formula & case & theory & remark & result \\
\hline
a-In-Ga-O (cation ratio In:Ga = 1:2) & O atom (bonded to 3 Ga; 3.97 Å from the defect) at interstitial H (charge -1; as a hydroxyl; nearest metals Ga at 2.3 Å, Ga at 2.5 Å, Ga at 2.5 Å, Ga at 2.6 Å and In at 3.0 Å) & DFT-r2SCAN & not checked against measurements; a learned potential made the glass; metals trap two of the electrons, and in HSE06 such forms are almost never as stable as charge +1; includes a lasting rearrangement of the glass; without the cell's charged background, about 0.2 eV higher per unit of positive charge; with the core hole its sign may differ & initial-state O 1s binding-energy shift (relative to its element's mean in the defect-free film) 0.13 eV; initial-state O 1s binding-energy shift (relative to the same atom without the defect) -0.12 eV \\
amorphous In-Zn oxide (In:Zn = 1:3) & O atom (bonded to 4 Zn; 3.31 Å from the defect) at interstitial H (charge +1; as a hydroxyl; nearest metals Zn at 2.3 Å, Zn at 2.5 Å, In at 2.6 Å, In at 2.9 Å and Zn at 2.9 Å) & DFT-r2SCAN & not checked against measurements; a learned potential made the glass; includes a lasting rearrangement of the glass; without the cell's charged background, about 0.2 eV higher per unit of positive charge; with the core hole its sign may differ & initial-state O 1s binding-energy shift (relative to its element's mean in the defect-free film) 0.10 eV; initial-state O 1s binding-energy shift (relative to the same atom without the defect) 0.24 eV \\
a-Ga-Zn-O (cation ratio Ga:Zn = 2:1) & O atom (bonded to 2 Ga and 1 Zn; 2.91 Å from the defect) (the higher in shift of 2 such) at an O vacancy with two H 3.4 and 5.8 Å away (charge +2; as one H on metal and a hydroxyl; the missing O was bonded to 2 Ga and 1 Zn; the metals nearest to the vacant site are Ga at 1.7 Å, Ga at 2.0 Å, Zn at 2.2 Å, Ga at 3.3 Å and Zn at 3.4 Å) & DFT-r2SCAN & not checked against measurements; a learned potential made the glass; includes a lasting rearrangement of the glass; without the cell's charged background, about 0.2 eV higher per unit of positive charge; with the core hole its sign may differ & initial-state O 1s binding-energy shift (relative to its element's mean in the defect-free film) -0.07 eV; initial-state O 1s binding-energy shift (relative to the same atom without the defect) -0.17 eV \\
amorphous In-Ga-Zn-O (In:Ga:Zn = 2:1:2) & O atom (bonded to 2 In and 1 Zn; 1.71 Å from the defect) at interstitial H (charge -1; as a hydroxyl; nearest metals Zn at 2.5 Å, In at 2.7 Å, In at 2.8 Å, In at 3.0 Å and Zn at 3.1 Å) & DFT-r2SCAN & not checked against measurements; a learned potential made the glass; metals trap two of the electrons, and in HSE06 such forms are almost never as stable as charge +1; includes a lasting rearrangement of the glass; without the cell's charged background, about 0.2 eV higher per unit of positive charge; with the core hole its sign may differ & initial-state O 1s binding-energy shift (relative to its element's mean in the defect-free film) -0.03 eV; initial-state O 1s binding-energy shift (relative to the same atom without the defect) 0.31 eV \\
low-density a-InGaZnO$_{4}$ model with ρ = 5.24 g·cm⁻³ & O atom (bonded to 1 In, 1 Ga and 2 Zn; to 1 Ga and 2 Zn without the defect; 3.26 Å from the defect) at interstitial H (charge +1; as a hydroxyl; nearest metals Zn at 2.4 Å, Zn at 2.4 Å, Zn at 2.7 Å, In at 2.8 Å and Ga at 2.9 Å) & DFT-r2SCAN & not checked against measurements; a learned potential made the glass; includes a lasting rearrangement of the glass; without the cell's charged background, about 0.2 eV higher per unit of positive charge; with the core hole its sign may differ & initial-state O 1s binding-energy shift (relative to its element's mean in the defect-free film) 0.33 eV; initial-state O 1s binding-energy shift (relative to the same atom without the defect) 0.74 eV \\
a-In-Ga-O (cation ratio In:Ga = 2:1) & O atom (bonded to 3 In and 1 Ga; 2.99 Å from the defect) at an O vacancy (charge 0; the missing O was bonded to 4 In; nearest metals In at 1.7 Å, In at 1.9 Å, In at 2.3 Å, In at 2.4 Å and Ga at 3.5 Å) & DFT-r2SCAN & not checked against measurements; a learned potential made the glass; it may ionize in a larger cell; with the core hole its sign may differ & initial-state O 1s binding-energy shift (relative to its element's mean in the defect-free film) 0.23 eV; initial-state O 1s binding-energy shift (relative to the same atom without the defect) -0.03 eV \\
amorphous In-Ga-Zn-O (In:Ga:Zn = 1:3:6) & O atom (bonded to 1 In and 3 Zn; 3.11 Å from the defect) at an O vacancy holding one H (charge +1; as H on metal; the missing O was bonded to 4 Zn; nearest metals Zn at 1.8 Å, Zn at 2.1 Å, Zn at 2.7 Å, Zn at 2.8 Å and Ga at 3.5 Å) & DFT-r2SCAN & not checked against measurements; a learned potential made the glass; without the cell's charged background, about 0.2 eV higher per unit of positive charge; with the core hole its sign may differ & initial-state O 1s binding-energy shift (relative to its element's mean in the defect-free film) 0.32 eV; initial-state O 1s binding-energy shift (relative to the same atom without the defect) 0.08 eV \\
amorphous In-Zn oxide (In:Zn = 1:5) & O atom (bonded to 2 In and 2 Zn; 3.32 Å from the defect) at an O vacancy holding one H (charge +1; as H on metal; the missing O was bonded to 4 Zn; nearest metals Zn at 1.9 Å, Zn at 2.0 Å, Zn at 2.2 Å, Zn at 2.3 Å and Zn at 2.7 Å) & DFT-r2SCAN & not checked against measurements; a learned potential made the glass; without the cell's charged background, about 0.2 eV higher per unit of positive charge; with the core hole its sign may differ & initial-state O 1s binding-energy shift (relative to its element's mean in the defect-free film) 0.26 eV; initial-state O 1s binding-energy shift (relative to the same atom without the defect) -0.02 eV \\
a-In-Zn-O (cation ratio In:Zn = 2:1) & O atom (neighbours Zn at 1.92 Å (which has 4 O), Zn at 1.93 Å (4 O), Zn at 1.95 Å (4 O), Zn at 1.99 Å (4 O)), quenched structure 3, no defects & DFT-r2SCAN & not checked against measurements; a learned potential made the glass & initial-state O 1s binding-energy shift (relative to its element's mean in the defect-free film) 0.42 eV \\
a-In-Zn-O (cation ratio In:Zn = 5:1) & O atom (bonded to 2 In and 1 Zn; to 3 In and 1 Zn without the defect; 2.88 Å from the defect) at an O vacancy holding one H (charge -1; as H on metal; the missing O was bonded to 4 In; nearest metals In at 1.9 Å, In at 2.0 Å, In at 2.3 Å, In at 2.9 Å and Zn at 3.7 Å) & DFT-r2SCAN & not checked against measurements; a learned potential made the glass; it may ionize in a larger cell; metals trap two of the electrons, and in HSE06 such forms are almost never as stable as charge +1; without the cell's charged background, about 0.2 eV higher per unit of positive charge; with the core hole its sign may differ & initial-state O 1s binding-energy shift (relative to its element's mean in the defect-free film) -0.22 eV; initial-state O 1s binding-energy shift (relative to the same atom without the defect) -0.40 eV \\
amorphous In-Ga oxide (In:Ga = 3:1) & O atom (of a hydroxyl; neighbours Ga at 1.85 Å (which has 4 O), In at 2.27 Å (6 O), In at 2.40 Å (6 O); H at 0.977 Å; 0.98 Å from the defect) at interstitial H (charge -1; as a hydroxyl; nearest metals Ga at 2.3 Å, In at 2.6 Å, In at 2.8 Å, Ga at 3.0 Å and In at 3.3 Å) & DFT-r2SCAN & not checked against measurements; a learned potential made the glass; the structure isn't a minimum in HSE06; it may ionize in a larger cell; metals trap two of the electrons, and in HSE06 such forms are almost never as stable as charge +1; includes a lasting rearrangement of the glass; without the cell's charged background, about 0.2 eV higher per unit of positive charge; with the core hole its sign may differ & initial-state O 1s binding-energy shift (relative to its element's mean in the defect-free film) 1.12 eV; initial-state O 1s binding-energy shift (relative to the same atom without the defect) 0.87 eV \\
a-In-Ga-O (cation ratio In:Ga = 1:5) & O atom (bonded to 1 In and 2 Ga; 1.62 Å from the defect) at interstitial H (charge -1; as a hydroxyl; nearest metals Ga at 2.2 Å, Ga at 2.4 Å, In at 2.7 Å, In at 3.0 Å and Ga at 3.2 Å) & DFT-r2SCAN & not checked against measurements; a learned potential made the glass; metals trap two of the electrons, and in HSE06 such forms are almost never as stable as charge +1; includes a lasting rearrangement of the glass; without the cell's charged background, about 0.2 eV higher per unit of positive charge; with the core hole its sign may differ & initial-state O 1s binding-energy shift (relative to its element's mean in the defect-free film) -0.24 eV; initial-state O 1s binding-energy shift (relative to the same atom without the defect) -0.14 eV \\
amorphous In-Ga-Zn-O (In:Ga:Zn = 1:1:4) & O atom (bonded to 2 In and 2 Zn; 3.03 Å from the defect) at interstitial H (charge -1; as a hydroxyl; nearest metals Zn at 2.4 Å, Ga at 2.6 Å, Zn at 2.6 Å, Ga at 2.7 Å and Zn at 2.8 Å) & DFT-r2SCAN & not checked against measurements; a learned potential made the glass; the structure isn't a minimum in HSE06; it may ionize in a larger cell; metals trap two of the electrons, and in HSE06 such forms are almost never as stable as charge +1; includes a lasting rearrangement of the glass; without the cell's charged background, about 0.2 eV higher per unit of positive charge; with the core hole its sign may differ & initial-state O 1s binding-energy shift (relative to its element's mean in the defect-free film) -0.02 eV; initial-state O 1s binding-energy shift (relative to the same atom without the defect) -0.13 eV \\
amorphous In-Zn oxide (In:Zn = 1:2) & O atom (bonded to 4 Zn; 3.06 Å from the defect) at an O vacancy holding one H (charge +1; as H on metal; the missing O was bonded to 4 Zn; nearest metals Zn at 1.8 Å, Zn at 1.8 Å, Zn at 2.0 Å, Zn at 2.4 Å and Zn at 3.1 Å) & DFT-r2SCAN & not checked against measurements; a learned potential made the glass; without the cell's charged background, about 0.2 eV higher per unit of positive charge; with the core hole its sign may differ & initial-state O 1s binding-energy shift (relative to its element's mean in the defect-free film) 0.03 eV; initial-state O 1s binding-energy shift (relative to the same atom without the defect) 0.10 eV \\
a-Ga-Zn-O (cation ratio Ga:Zn = 1:2) & O atom (bonded to 1 Ga and 2 Zn; 2.95 Å from the defect) at an O vacancy (charge +2; the missing O was bonded to 1 Ga and 3 Zn; nearest metals Ga at 1.8 Å, Zn at 2.2 Å, Zn at 2.3 Å, Zn at 2.3 Å and Zn at 3.1 Å) & DFT-r2SCAN & not checked against measurements; a learned potential made the glass; without the cell's charged background, about 0.2 eV higher per unit of positive charge; with the core hole its sign may differ & initial-state O 1s binding-energy shift (relative to its element's mean in the defect-free film) -0.41 eV; initial-state O 1s binding-energy shift (relative to the same atom without the defect) 0.35 eV \\
a-Ga-Zn-O (cation ratio Ga:Zn = 1:1) & O atom (bonded to 2 Ga and 2 Zn; to 1 Ga and 2 Zn without the defect; 3.63 Å from the defect) at interstitial H (charge -1; as a hydroxyl; nearest metals Zn at 2.4 Å, Zn at 2.4 Å, Zn at 2.5 Å, Zn at 2.6 Å and Ga at 2.7 Å) & DFT-r2SCAN & not checked against measurements; a learned potential made the glass; metals trap two of the electrons; includes a lasting rearrangement of the glass; without the cell's charged background, about 0.2 eV higher per unit of positive charge; with the core hole its sign may differ & initial-state O 1s binding-energy shift (relative to its element's mean in the defect-free film) 0.58 eV; initial-state O 1s binding-energy shift (relative to the same atom without the defect) 0.65 eV \\